Computed values

With r²SCAN, we obtain for tetragonal As<sub>2</sub>Hf (space group P4/nmm) a net moment of 0.0 μB per atom.

Experiment gives VP (P63/mmc) a formation enthalpy of -255.2 kJ/mol, or -1.322 eV/atom (298 K, relative to red phosphorus). Calculations on NiAs-type VP (space group P63/mmc) with optB86b-vdW yield an energy of formation of -0.9 eV per atom.

With r2SCAN+rVV10, we obtain for the (001) surface of Li2SnS3 (space group C2/c) a surface energy of 0.6 J/m².

With HSE06, we obtain for trigonal Ba<sub>4</sub>O<sub>9</sub>Ta<sub>2</sub> (space group P321) a calculated least direct gap of 5.72 eV, a calculated band gap with spin-orbit coupling of 5.64 eV, a density of 6.75 g/cm³ and an energy above competing phases of -50 meV/atom.

Calculations on the (131) surface of Na3Mn2SbO6 (space group C2/m) with r²SCAN (remark: with the H2O split) yield an adsorption energy of H2O on a metal or metalloid ion of -0.77 eV and an adsorption energy of CO on a metal or metalloid ion less that of H2O of 0.56 eV.

With r²SCAN, we obtain for ZnIn2SnO6 (space group Ibca) a volume of 12 Å³ per atom.

Calculations on trigonal Bi<sub>2</sub>Ca<sub>4</sub>O<sub>9</sub> (space group P-3c1) with r²SCAN yield a net moment of 0.0 μB per atom.

With r²SCAN, we obtain for ZnGeTeO6 (space group P312) (remark: with most of the surface rearranged) an elongation of the equilibrium shape of 1, a flatness of the equilibrium shape of 2.16, a share of the equilibrium shape on its main form of face of 37 %, a mean surface energy of the equilibrium shape of 0.995 J/m², a formation energy of a 5 nm particle of -1.341 eV per atom and a sphericity of the equilibrium shape of 0.87.

Calculations on monoclinic BeCuGaTe<sub>3</sub> (space group Cm) with HSE06 yield a calculated band gap of 1.2 eV.

Calculations on orthorhombic Fe<sub>4</sub>Pd (space group Fmmm) with r²SCAN yield an energy of formation of 0.0 eV per atom.

With r2SCAN+rVV10, we obtain for the (112) surface of BaTaO2N (space group P4/mmm) a surface energy of 1.5 J/m².

Calculations on Cs8Hg7RuH8F48 (space group P1) with r²SCAN yield a volume of 17 Å³ per atom.

With r²SCAN, we obtain for Co2ZnSi (space group Fm-3m) a root-mean-square Fermi velocity of 5.61 10⁵ m/s, a plasma frequency along a of 4.77 eV, a plasma frequency along b of 4.77 eV and a plasma frequency along c of 4.77 eV.

When Ag (Fm-3m) is measured, the mean surface energy is 1.14 J/m². Calculations on the (100) surface of 3C-Ag with r2SCAN+rVV10 yield a surface energy of 1.3 J/m².

Calculations on orthorhombic B<sub>4</sub>Ta<sub>2</sub>Ti (space group Immm) with r²SCAN yield a density of 10.65 g/cm³, an energy above competing phases of 15 meV/atom, a cohesive energy of 7.45 eV/atom and a states at Fermi level of 0.18 per eV per atom.

Calculations on the (10-10) surface of hexagonal IrNbZn (space group P-62m) with RPA, on RPBE's structures yield an adsorption energy of CO in the RPA of -2.00 eV.

With r²SCAN, we obtain for the (010) surface of monoclinic Cr<sub>4</sub>K<sub>2</sub>O<sub>13</sub> (space group Pc) an adsorption energy of whole H2 in r2SCAN of -0.06 eV.

Calculations on monoclinic InSSe (space group P2<sub>1</sub>/c) with rev-vdW-DF2 yield a calculated least direct gap of 1.35 eV.

Calculations on tetragonal Cu<sub>6</sub>S<sub>8</sub>SnW (space group P-4m2) with HSE06 yield a net moment of 0.0 μB per atom.

Calculations on Ag2ZnIn2S5 (space group Cm) with an optimally tuned hybrid (PBE-based, with a spin-orbit correction) yield a calculated excess of the least direct gap over the band gap, by the optimally tuned hybrid of 0.00 eV.

Calculations on the (100) surface of monoclinic B<sub>3</sub>Pd<sub>16</sub> (space group C2/c) with r²SCAN yield a surface energy of 1.7 J/m².

Calculations on the (100) surface of monoclinic AsCaFMgO<sub>4</sub> (space group C2/c) with r²SCAN yield an ionization potential of 7.3 eV.

With r2SCAN+U+rVV10, we obtain for monoclinic Bi<sub>3</sub>ClMn<sub>2</sub>O<sub>6</sub> (space group P2/c) a net moment of 0.0 μB per atom.

With r²SCAN, we obtain for the (110) surface of Tb2MgGe2 (space group P4/mbm) a surface energy of 1.4 J/m².

Experiment gives Ge4Sb2Te7 (R-3m) a density of 6.408 g/cm³ (trigonal, calculated from lattice parameters). Calculations on trigonal Ge<sub>4</sub>Sb<sub>2</sub>Te<sub>7</sub> with r2SCAN+rVV10 yield a density of 6.26 g/cm³, an energy above competing phases of 28 meV/atom and a cohesive energy of 3.07 eV/atom.

Calculations on the (110) surface of tetragonal PdTa (space group P4/nmm) with r²SCAN yield an adsorption energy of whole CH4 in r2SCAN of -0.13 eV.

With r2SCAN+rVV10, we obtain for triclinic Ga<sub>3</sub>MnN<sub>20</sub>O<sub>56</sub> (space group P1) a volume of 12 Å³ per atom.

With r2SCAN+rVV10, we obtain for hexagonal BaCu<sub>2</sub>Pd<sub>3</sub> (space group P6/mmm) a bulk modulus of 112 GPa.

With r²SCAN, we obtain for the (100) surface of cubic TeV<sub>3</sub> (space group Pm-3n) a work function of 3.7 eV.

With r²SCAN, we obtain for the (101) surface of triclinic BeO<sub>32</sub>Pt<sub>7</sub>S<sub>8</sub> (space group P-1) (remark: may be polar) a surface energy of 0.6 J/m².

With r²SCAN, we obtain for tetragonal AgPd<sub>3</sub> (space group I4/mmm) an energy of formation of 0.0 eV per atom.

Calculations on orthorhombic CCoY<sub>2</sub> (space group Immm) with r²SCAN yield a largest atomic moment of 1.11 μB, a magnetisation of 0.00 T, a size of the spin polarisation at Fermi level of 0.00 % and a lead of parallel spins over the best other order of -42 meV per magnetic atom.